{"compound": "Rb3YCl6", "space_group": "R-3", "method": "SevenNet-0 (machine-learned potential)", "formation energy [eV/atom]": -2.22}
{"compound": "Ca2PbSb2", "space_group": "Immm", "method": "GGA-PBEsol", "formation energy [eV/atom]": -0.69}
{"compound": "TiAuZn", "space_group": "P4mm", "method": "SOGGA", "formation energy [eV/atom]": -0.30}
{"compound": "ordered YOI0.75Br0.25", "space_group": "Cm", "method": "HSE06+D3(BJ)", "formation energy [eV/atom]": -3.13}
{"compound": "Pb4Sn2S2TeSe3", "space_group": "C2", "method": "PET-OMat-S (machine-learned potential)", "formation energy [eV/atom]": -0.48}
{"compound": "Zr3CN2", "space_group": "P-3m1", "method": "HSE", "remark": "doubtful: it includes the strain energy of another functional's geometry", "formation energy [eV/atom]": -1.61}
{"compound": "ZrPtIn5", "space_group": "P4/mmm", "method": "HSE", "remark": "doubtful: it includes the strain energy of another functional's geometry", "formation energy [eV/atom]": -0.38}
{"compound": "inverse Heusler Fe2NiSi", "method": "r²SCAN", "formation energy [eV/atom]": -0.30}